DFT results

r²SCAN gives tetragonal sodium thulium molybdenum oxide (NaTmMo<sub>2</sub>O<sub>8</sub>) (P4/nnc) a rigidity modulus of 35 GPa and an elastic modulus of 88 GPa.
HSE predicts that monoclinic yttrium bismuth oxide (Y<sub>2</sub>Bi<sub>2</sub>O<sub>7</sub>) (P2<sub>1</sub>) has a computed bandgap energy of 2.36 eV.